Q: What does PET-OMat-S (machine-learned potential) give for the (100) CoNbGe2 surface (space group P4/nmm, tetragonal) (3.7 Å thin film)?
A: The surface formation energy is 1.45 J/m2.

Task: estimate the PBEsol result for Ca2CdAsBi (space group Cmc21, orthorhombic).
Answer: formation energy from the elements -0.82 eV atom⁻¹

Task: estimate the HSE06+D3(BJ) result for a Ge dopant on an In site (GeIn) in Bi2Te3-type In2Te3 (space group R-3m, rhombohedral) (1/14 substitution).
Answer: electronic DOS in a window of about ±0.4 eV centered on the Fermi energy 0.252 states/eV per atom

Q: What does PBEsol give for the (100) Y3Cu2 surface (space group Cmmm, orthorhombic) (6.6 Å thin film)?
A: The electronic DOS in a window of about ±0.2 eV centered on the Fermi energy is 1.395 states/eV per atom.

Q: What does BEEF-vdW give for Ta2RuCoSi2 (space group R-3m, rhombohedral) (remark: doubtful: it includes the strain energy of another functional's geometry)?
A: The formation energy from the elements is -0.09 eV atom⁻¹.

Q: What does r2SCAN give for MoIr2Al8 (space group Immm, orthorhombic)?
A: The electronic DOS in a window of about ±0.4 eV centered on the Fermi energy is 0.234 states/eV per atom.

Task: estimate the r²SCAN+SOC result for PdAu2Al6 (space group Immm).
Answer: formation energy from the elements -0.57 eV atom⁻¹

Q: What does HSE06 give for an atomically thin sheet of CoPtSe4 (space group P2/m, monoclinic) (1-layer slab)?
A: The electronic DOS in a window of about ±0.2 eV centered on the Fermi energy is 0.305 states/eV per atom.

Task: estimate the MACE-MPA-0 (machine-learned potential) result for Ba2SnGe (space group Amm2).
Answer: V/N 36.7 Å3/atom

Q: What does LDA give for the (0001) BiAs3 surface (space group R-3m, rhombohedral) (11.0 Å thin film) (remark: doubtful)?
A: The work function Φ is 4.61 eV.

Q: What does r²SCAN+D3(BJ) give for SbAsS3 (space group Pnma, orthorhombic)?
A: The unit-cell edge length a is 11.26 Å, the b-axis lattice constant is 3.706 Å and the length of lattice vector c is 11.29 Å.

Q: What does vdW-DF2 give for the (110) surface of Fe5CoPt4 (space group Pmmm) (6.5 Å film)?
A: The electronic DOS in a window of about ±0.2 eV centered on the Fermi energy is 1.077 states/eV per atom, the spin polarisation in the vicinity of the Fermi level is -51.14 % and the largest local spin magnetic moment μ_spin is 2.892 μ_B.

Q: What does PBEsol give for a Sc dopant on a Zr site (ScZr) in WC-type ZrTe (1/18 substitution)?
A: The substitution energy is -0.36 eV.

Q: What does vdW-DF3-opt2 give for a neutral Te interstitial (Te_i) in Hg2Zn5Te7 (space group I-4m2, tetragonal) (supercell size: 28 atoms, reference: pure elements) (remark: doubtful: it includes the strain energy of another functional's geometry)?
A: The E_form is 1.27 eV.

Q: What does r²SCAN+D3(BJ) give for an atomically thin sheet of InSb5Se4Te5 (space group Cm, monoclinic) (1-layer slab)?
A: The computed energy gap is 0.71 eV.

Q: What does r²SCAN+D3(BJ) give for an atomically thin sheet of Pt4S3Se5 (space group Cm, monoclinic) (2-layer slab)?
A: The cleaving energy is 0.49 J/m2.

Q: What does MS0 give for a neutral vacancy on the Mo sublattice (VMo) (site 2 of 2) in TiMo2Se2Te4 (space group P3m1, trigonal) (periodic cell with 36 atoms) (remark: doubtful: the moment doesn't fit the electron count, so bands are partly filled on this k-mesh)?
A: The computed E_LUMO − E_HOMO is 0.000 eV.

Task: estimate the rVV10 result for a Cd dopant on a Cu site (CdCu) in YScAgCu (space group P4mm, tetragonal) (1/8 substitution) (remark: doubtful: it includes the strain energy of another functional's geometry).
Answer: substitution energy 0.16 eV

Q: What does PBEsol give for TlSbF6 (space group C2/m, monoclinic)?
A: The min. optical phonon freq. at Γ (imag. as negative) is 23.38 cm^-1.

Q: What does MS0 give for a B dopant on a Si site (BSi) (site 3 of 6) in GeSi3 (space group P3m1, trigonal) (1/24 substitution) (remark: doubtful: it includes the strain energy of another functional's geometry)?
A: The substitution energy is 1.12 eV.

Q: What does r²SCAN+D3(BJ)+SOC give for the (110) MgYCu2 surface (space group Fm-3m, cubic) (11.6 Å thin film)?
A: The work function Φ is 3.26 eV.

Task: estimate the PBEsol result for the (001) TaNb2 surface (space group I4/mmm, tetragonal) (19.7 Å thin film).
Answer: work function Φ 3.76 eV

Q: What does sX-LDA give for the (11-20) surface of NaLaSe2 (space group R-3m) (13.0 Å film)?
A: The computed energy gap is 2.27 eV.

Q: What does HISS give for the (10-10) surface of TiNb2C (space group P63/mmc) (13.3 Å film)?
A: The work function Φ is 3.31 eV.

Q: What does CAM-B3LYP give for a Pb dopant on an In site (PbIn) in RaIn2P2 (space group P63/mmc, hexagonal) (1/12 substitution)?
A: The computed largest energy gap near the Fermi level is 0.350 eV and the computed E_LUMO − E_HOMO is 0.000 eV.

Q: What does vdW-DF-cx give for Ti3NbSi2 (space group Fmm2)?
A: The electronic DOS in a window of about ±0.4 eV centered on the Fermi energy is 0.613 states/eV per atom.

Task: estimate the BEEF-vdW result for the (110) surface of Ta8Ni (space group I4/mmm) (13.5 Å film) (remark: doubtful: it includes the strain energy of another functional's geometry).
Answer: surface formation energy 2.73 J/m2

Task: estimate the PBEsol result for Fe substituting for Ta in M'-YTaO4 (space group P2/c) (1 in 4).
Answer: cell spin magnetic moment 3 μ_B and largest local spin magnetic moment μ_spin 2.083 μ_B

Q: What does r²SCAN+D3(BJ) give for HfZrSnS2Se4 (space group Cm)?
A: The hole effective mass mh* harmonically averaged over directions is 0.295 m_0 and the energy relative to the composition-weighted average of Hf2SnS2Se4 and Zr2SnS2Se4 in their P3m1 forms is 0.333 meV/atom.

Task: estimate the MS2 result for the (010) surface of Pb3S2Se (space group P21/m) (8.4 Å film).
Answer: ionization energy 4.71 eV

Task: estimate the r²SCAN+rVV10 result for the (110) MgC2 surface (space group P42/mnm, tetragonal) (11.1 Å thin film).
Answer: surface formation energy 0.92 J/m2

Task: estimate the PBEsol result for TiMo2 (space group I4/mmm).
Answer: bulk modulus 211 GPa